Computed values

Within r2SCAN with HSE06 band edges, a nitrogen-site vacancy in ordered Ga0.75Al0.25N (Cm, monoclinic) (lattice site 2a (0.44 0 0.77), growth environment most favourable for its incorporation) is found to have an E_f(q = +3, EF = E_VBM) of -1.10 eV, an E_f(q = +2, EF = E_VBM) of -0.74 eV, an E_f(q = +1, EF = E_VBM) of -0.33 eV, an E_f(q = 0, EF = E_VBM) of 2.79 eV, an E_f(q = -1, EF = E_VBM) of 6.20 eV and an E_f(q = -2, EF = E_VBM) of 10.64 eV.
The (100) face of In4HgTe3 (Pmn21, orthorhombic) (top layer HgIn2Te, then In) was studied in r2SCAN+rVV10, where its work function φ equals 4.4 eV.